{"formula": "La3Ir2Ga3", "sg": "C2/m", "xc": "DFT (r2SCAN)", "unscreened Drude plasma energy [eV]": 3.10, "minimum unscreened ħω_p over polarizations [eV]": 2.75, "lowest-energy plasmon [eV]": 12.77, "quasi-static Q_LSPR (−ε1/ε2) at 633 nm": 0.05, "solar-weighted absorptance of an optically thick sample [%]": 44, "visible light transmission (VLT) through a 10 nm film [%]": 24}
{"formula": "Sr3Mg3Ag8", "sg": "Immm", "xc": "DFT (r2SCAN)", "unscreened Drude plasma energy [eV]": 4.66, "minimum unscreened ħω_p over polarizations [eV]": 4.24, "lowest-energy plasmon [eV]": 8.01, "quasi-static Q_LSPR (−ε1/ε2) at 633 nm": 1.7, "solar-weighted absorptance of an optically thick sample [%]": 21, "visible light transmission (VLT) through a 10 nm film [%]": 39}
{"formula": "Sr2Cu2Sn", "sg": "Immm", "xc": "DFT (r2SCAN)", "unscreened Drude plasma energy [eV]": 2.79, "minimum unscreened ħω_p over polarizations [eV]": 2.41, "lowest-energy plasmon [eV]": 11.20, "quasi-static Q_LSPR (−ε1/ε2) at 633 nm": 0.46, "solar-weighted absorptance of an optically thick sample [%]": 45, "visible light transmission (VLT) through a 10 nm film [%]": 32}
{"formula": "CaAu2Ga2", "sg": "I4/mmm", "xc": "DFT (r2SCAN)", "unscreened Drude plasma energy [eV]": 6.45, "lowest-energy plasmon [eV]": 11.17, "quasi-static Q_LSPR (−ε1/ε2) at 633 nm": 0.91, "solar-weighted absorptance of an optically thick sample [%]": 28, "visible light transmission (VLT) through a 10 nm film [%]": 31, "width of the photon-energy range with hyperbolic dispersion [eV]": 0.00}
{"formula": "Ba3Zn8Ga3", "sg": "C2/m", "xc": "DFT (r2SCAN)", "unscreened Drude plasma energy [eV]": 3.31, "minimum unscreened ħω_p over polarizations [eV]": 2.40, "lowest-energy plasmon [eV]": 10.52, "quasi-static Q_LSPR (−ε1/ε2) at 633 nm": 0.06, "solar-weighted absorptance of an optically thick sample [%]": 39, "visible light transmission (VLT) through a 10 nm film [%]": 19}
{"formula": "LaOs2Al2B", "sg": "P4/mmm", "xc": "DFT (r2SCAN)", "unscreened Drude plasma energy [eV]": 2.81, "minimum unscreened ħω_p over polarizations [eV]": 2.59, "lowest-energy plasmon [eV]": 15.09, "solar-weighted absorptance of an optically thick sample [%]": 52, "visible light transmission (VLT) through a 10 nm film [%]": 34, "width of the photon-energy range with hyperbolic dispersion [eV]": 0.00}
{"formula": "CoRuRh2", "sg": "P4/mmm", "xc": "DFT (r2SCAN)", "unscreened Drude plasma energy [eV]": 6.88, "minimum unscreened ħω_p over polarizations [eV]": 5.89, "lowest-energy plasmon [eV]": 9.27, "quasi-static Q_LSPR (−ε1/ε2) at 633 nm": 0.75, "solar-weighted absorptance of an optically thick sample [%]": 22, "visible light transmission (VLT) through a 10 nm film [%]": 10}
{"formula": "La2SiBC", "sg": "P21/m", "xc": "DFT (r2SCAN)", "unscreened Drude plasma energy [eV]": 2.75, "minimum unscreened ħω_p over polarizations [eV]": 2.02, "lowest-energy plasmon [eV]": 13.10, "solar-weighted absorptance of an optically thick sample [%]": 56, "visible light transmission (VLT) through a 10 nm film [%]": 40, "width of the photon-energy range with hyperbolic dispersion [eV]": 0.00}
{"formula": "La6PdGa2", "sg": "P-62m", "xc": "DFT (r2SCAN)", "unscreened Drude plasma energy [eV]": 1.82, "lowest-energy plasmon [eV]": 11.20, "quasi-static Q_LSPR (−ε1/ε2) at 633 nm": 0.40, "solar-weighted absorptance of an optically thick sample [%]": 36, "visible light transmission (VLT) through a 10 nm film [%]": 25, "width of the photon-energy range with hyperbolic dispersion [eV]": 0.00}
{"formula": "La2YAg6", "sg": "P6/mmm", "xc": "DFT (r2SCAN)", "unscreened Drude plasma energy [eV]": 4.38, "minimum unscreened ħω_p over polarizations [eV]": 3.75, "lowest-energy plasmon [eV]": 10.13, "quasi-static Q_LSPR (−ε1/ε2) at 633 nm": 1.1, "solar-weighted absorptance of an optically thick sample [%]": 32, "visible light transmission (VLT) through a 10 nm film [%]": 41}
{"formula": "HfZn2Ga", "sg": "P4/mmm", "xc": "DFT (r2SCAN)", "unscreened Drude plasma energy [eV]": 5.39, "minimum unscreened ħω_p over polarizations [eV]": 5.01, "lowest-energy plasmon [eV]": 14.73, "solar-weighted absorptance of an optically thick sample [%]": 46, "visible light transmission (VLT) through a 10 nm film [%]": 20, "width of the photon-energy range with hyperbolic dispersion [eV]": 0.00}
{"formula": "BaCuGa", "sg": "P213", "xc": "DFT (r2SCAN)", "unscreened Drude plasma energy [eV]": 1.72, "lowest-energy plasmon [eV]": 10.32, "quasi-static Q_LSPR (−ε1/ε2) at 633 nm": 0.16, "solar-weighted absorptance of an optically thick sample [%]": 44, "visible light transmission (VLT) through a 10 nm film [%]": 25, "mean interband ε″ (800–2500 nm)": 32}
{"formula": "V6FeIn", "sg": "Pm-3", "xc": "DFT (r2SCAN)", "unscreened Drude plasma energy [eV]": 2.78, "lowest-energy plasmon [eV]": 19.49, "quasi-static Q_LSPR (−ε1/ε2) at 633 nm": 0.31, "solar-weighted absorptance of an optically thick sample [%]": 34, "visible light transmission (VLT) through a 10 nm film [%]": 17, "mean interband ε″ (800–2500 nm)": 67}
{"formula": "RhAg2Zn3", "sg": "Cmmm", "xc": "DFT (r2SCAN)", "unscreened Drude plasma energy [eV]": 6.08, "minimum unscreened ħω_p over polarizations [eV]": 5.39, "lowest-energy plasmon [eV]": 11.17, "quasi-static Q_LSPR (−ε1/ε2) at 633 nm": 0.84, "solar-weighted absorptance of an optically thick sample [%]": 32, "visible light transmission (VLT) through a 10 nm film [%]": 39}
{"formula": "Ni5GeB2", "sg": "I4/mcm", "xc": "DFT (r2SCAN)", "unscreened Drude plasma energy [eV]": 3.74, "minimum unscreened ħω_p over polarizations [eV]": 3.19, "lowest-energy plasmon [eV]": 21.37, "quasi-static Q_LSPR (−ε1/ε2) at 633 nm": 0.29, "solar-weighted absorptance of an optically thick sample [%]": 41, "visible light transmission (VLT) through a 10 nm film [%]": 31}
{"formula": "Fe4NiPt", "sg": "Pmmm", "xc": "DFT (r2SCAN)", "unscreened Drude plasma energy [eV]": 6.18, "minimum unscreened ħω_p over polarizations [eV]": 5.78, "quasi-static Q_LSPR (−ε1/ε2) at 633 nm": 0.11, "solar-weighted absorptance of an optically thick sample [%]": 35, "visible light transmission (VLT) through a 10 nm film [%]": 20, "width of the photon-energy range with hyperbolic dispersion [eV]": 0.00}